First-principles data

Crystal & Space group & Case & Functional & Remark & Result \\
\hline
the gas-phase dissociative ionization e⁻ + GeOCl2 → GeOCl + Cl⁺ + 2 e⁻ & - & - & ωB97M-V//ωB97X-D3(BJ) & not checked against measurements & thermochemical onset at 0 K 16.26 eV \\
unsupported (100) nanosheet comprising 7 cationic layers of orthorhombic Pca21-ZrO$_2$ & - & without surface passivation, polar axis along [001] & HSE06 on r2SCAN+rVV10 geometries & this method missed its lab check; the k-mesh can miss a band edge & ionization energy from the bulk VBM averaged over both surfaces 8.54 eV \\
clean m-HfO$_2$($\bar{1}$11) & - & Cl atom (bonded to Hf of the surface) of the adsorbed product of the step HfCl4 → HfCl3* + Cl*, surface coverage 0.76 nm⁻² & HSE06 ΔSCF on r2SCAN+rVV10 geometries & its lab check passed, but had no case like this; the product may have lower forms & Cl 2p3/2 binding energy (referenced to the vacuum level of the adsorbate-free surface, calibrated to one measured line) 202.57 eV \\
amorphous In-Ga mixed oxide with a molar In-to-Ga ratio of 3:1 & - & O atom (bonded to 3 In and 1 Ga at 1.86 to 2.27 Å), quenched sample no. 2, free of defects & r2SCAN with semicore states & such values missed their lab check; a learned potential made the glass & ¹⁷O quadrupole coupling C_Q (eQV_zz/h) -1.91 MHz \\
clean Cu(111) surface & - & one impact of a neutral 50 eV Ar atom, θ$_i$ = 0° from the normal, aim point 0.1 Å off the topmost Cu, impact parameter b = 0.10 Å (top Cu) and 1.36 Å (Cu, 2.1 Å deep), T$_{slab}$ = 0 K, depth = 0 at the topmost host atom, positive downward & r2SCAN molecular dynamics & one trajectory, not a mean & slab kinetic energy at 0.8 fs 0.00 eV; slab kinetic energy at 5 fs 0.00 eV; slab kinetic energy at 9.2 fs 0.00 eV; slab kinetic energy at 13.4 fs 0.00 eV; slab kinetic energy at 17.8 fs 0.73 eV; slab kinetic energy at 20.9 fs 13.77 eV \\
pristine (010) facet of Pnma NiSi (smallest lattice constant b) & - & Si atom (in Cl4Si2; bonded to 2 Cl and Si, and to Ni of the surface) of reacted Si2Cl6 (split into Cl4Si2 (on Ni and Si) and 2 × Cl (on Si)), surface coverage 0.89 nm⁻² & RPBE ΔSCF on r2SCAN+rVV10 geometries & its lab check passed, but had no case like this; the thin slab distorts; the surface is metastable, as it has a lower form; other products may be lower & binding energy E$_b$ of the silicon 2p3/2 level with respect to the Fermi energy after calibration to one experimental line 100.68 eV; Si 2p3/2 binding energy shift relative to the substrate peak 1.00 eV \\
extra indium atom in amorphous SiO$_2$ with an OH content of one group per six Si atoms & - & charge state 0, averaged over the lowest-energy site in each cell & r²SCAN & the glass is a bond-switching model & Bader charge on the In atom 1.09 e; total magnetic moment 1 μ_B \\
O2 adsorbed on Si0.5Ge0.5(100)-(2×1), with one H on each dimer atom & - & coverage 0.82 per nm², intact & r2SCAN+rVV10 & one random arrangement of the alloy; at best metastable, as a reacted form is lower in r2SCAN+rVV10; a bond of the surface opens; some Bader basins are ill defined & net atoms-in-molecules (Bader) charge on the adsorbate -1.73 e \\
layered hexagonal GaN alloyed with Gd (16.7% of the cation sublattice), flat layers imposed & - & in-plane cell vectors of the wurtzite phase's (0001) plane scaled by +2% biaxial strain, one special quasi-random Ga$_{40}$Gd$_8$N$_{48}$ cell & DFT-LDA & not checked against measurements & energy above the wurtzite film 367.0 meV per formula unit \\
surface reaction SiH(CH$_3$)$_3$_ads → Si(CH$_3$)$_3$_ads + H_ads on single-crystal Ru(0001) & - & - & RPBE//rev-vdW-DF2 & not checked against measurements & reaction energy E$_{rxn}$, non-interacting separate adsorbates -0.78 eV \\
perovskite-type LaLuO$_3$ & - & (001) epilayer with -2% biaxial strain, sp. gr. P21/m & GGA-PBEsol & not checked against measurements & lowest optical phonon frequency ω(Γ) for the 20-atom cell with no LO-TO correction 71 cm⁻¹; highest zone-centre optical phonon frequency in the 20-atom cell without LO-TO splitting 663 cm⁻¹ \\
CH4 adsorbed on amorphous Si2N2O with 1.7 NH2, 3.4 OH and 3.4 NH per nm² & - & coverage 0.85 per nm², intact & RPBE-D3//r2SCAN+rVV10 & not checked against measurements; one small patch, and a learned potential made the glass; the surface is metastable, as it has a lower form & adsorption energy, defined as E(adsorbate/surface) − E(surface) − E(free adsorbate) -0.23 eV \\
NH adsorbate on a clean TiSi$_2$(001) substrate (C54 phase) & - & molecular adsorbate, areal density 0.64 nm⁻² & optB88-vdW & not checked against measurements; may include a relaxation of the slab itself; the thin slab distorts; the surface is metastable, as it has a lower form & adsorption energy, defined as E(adsorbate/surface) − E(surface) − E(free adsorbate) -5.61 eV \\
reaction 5/3 AlH3(N(CH3)3)(g) + MoCl5(g) → Mo(s) + 5/3 AlCl3(g) + 5/3 N(CH3)3(g) + 5/2 H2(g) & - & - & r2SCAN+rVV10//rev-vdW-DF2 & this method missed its lab check, putting depositions too far uphill & reaction energy (electronic) -4.38 eV; reaction free energy ΔG(T = 200 °C, p$_i$ = 1 bar for each gas) -6.35 eV; reaction free energy ΔG(T = 300 °C, p$_i$ = 1 bar for each gas) -6.73 eV; reaction free energy ΔG(T = 400 °C, p$_i$ = 1 bar for each gas) -7.12 eV \\
AlAs & F$\bar{4}$3m & silicon on an aluminum site at an antiphase domain boundary lying on (110), after in-plane rigid-body translation from the ideal configuration, in the +1 charge state & r²SCAN & - & d$_{NN}$(Si), site closest to fault plane 2.393 Å; distance between Si and its closest neighboring atom, far from the fault 2.388 Å \\
amorphous TiO$_2$ surface bearing 4.1 OH groups per nm² & - & tetrakis(dimethylamido)titanium adsorbed on a full inhibitor layer of aniline (bound by aniline + OH* → C6H6N* + H2O; 2.7 per nm²), in-plane cell area 1.46 nm² & transition-state theory on HSE06-D3(BJ)//r2SCAN+rVV10 & not checked against measurements; it binds more strongly between the inhibitors; one patch of a glass that a learned potential made; rates may be too high at low temperature; with estimated vibrations & Arrhenius activation energy of molecular desorption at 250 °C 1.20 eV; common logarithm of k$_{des}$ in s⁻¹ for the molecularly adsorbed species leaving intact at 150 °C 4.6; common logarithm of k$_{des}$ in s⁻¹ for the molecularly adsorbed species leaving intact at 250 °C 7.3; common logarithm of k$_{des}$ in s⁻¹ for the molecularly adsorbed species leaving intact at 350 °C 9.2 \\